DFT results

cadmium chromium protactinium oxide (CdCrPa2O8) (I-4) by DFT (r2SCAN) => magnetic moment 0.17 μB/atom
MgVP2O7 (P21/c) by r²SCAN+U => magnetic moment 0.00 μB/atom
lithium yttrium plutonium telluride (Li2YPuTe4) (P2/m) by r²SCAN+rVV10 => magnetic moment 0.00 μB/atom
VCuSn4 intermetallic (P4/mcc) by DFT (r2SCAN) => magnetic moment 0.00 μB/atom
TlVSbCl6 (P312) by r²SCAN+U+rVV10 => magnetic moment 0.00 μB/atom
sodium gadolinium telluride (NaGdTe2) (R-3m) by r²SCAN+rVV10 => magnetic moment 0.00 μB/atom
LiTlInF6 (P312) by DFT (r2SCAN) => magnetic moment 0.00 μB/atom
Ti5GaSn3 (P63/mcm) by DFT (r2SCAN) => magnetic moment 0.00 μB/atom
chromium iron boride (CrFeB2) (Amm2) by DFT (r2SCAN) => magnetic moment 0.70 μB/atom
Rb3Ru2O6 (R3) by DFT (r2SCAN) => magnetic moment 0.00 μB/atom
lithium manganese tin oxide (Li2MnSnO4) (I-4m2) by r²SCAN+U => magnetic moment 0.00 μB/atom
Y8IrPd2 intermetallic (C2/m) by DFT (r2SCAN) => magnetic moment 0.04 μB/atom
AgMgRuF6 (P-31c) by DFT (r2SCAN) => magnetic moment 0.11 μB/atom
barium magnesium neptunium oxide (Ba2MgNpO6) (Fm-3m) by r²SCAN+U => magnetic moment 0.00 μB/atom
cesium barium mercury fluoride (CsBaHgF6) (Imma) by DFT (r2SCAN) => magnetic moment 0.00 μB/atom
Ba3LuRuIrO9 (P63mc) by DFT (r2SCAN) => magnetic moment 0.00 μB/atom